Calculated properties

ordered AgAl0.5Ga0.5S0.5Te1.5 in P1, no. 1 by PBEsol (remark: doubtful) → mean electronic dielectric constant ε_∞ 9.929, polarization-averaged long-wavelength refractive index 3.151
Mg4Zn3 in P63/m, (0001) surface, 9.2 Å film by optPBE-vdW → calculated energy gap 0.00 eV
V2MoO6(001) surface in P42/mnm, no. 136, 16.5 Å film by r2SCAN → D(E) averaged from about 0.2 eV below to about 0.2 eV above E_F 0.272 states/eV per atom, spin polarization around the Fermi energy 99.87 %
ordered InSe0.5S0.5(100) surface in Pmn21, no. 31, 10.1 Å film by mBEEF (remark: doubtful: it includes the strain energy of another functional's geometry) → surface energy σ 0.49 J m-2
BaInAgSSe2 in Cmcm, no. 63 by optB88-vdW (remark: doubtful: it includes the strain energy of another functional's geometry) → E_form -0.99 eV/atom
Ni2AgCuAl4 in Pmm2 by r2SCAN → volume 13.4 Å^3/atom
TiNi2Al in P63/mmc, no. 194, neutral nickel antisite on the titanium site (NiTi), 32-atom cell by r2SCAN+rVV10 → D(E) averaged from about 0.4 eV below to about 0.4 eV above E_F 0.631 states/eV per atom
silver tetrabromomercurate(101) surface in I-42m, no. 121, 16.1 Å film by TASK → E_vac − E_VBM 6.81 eV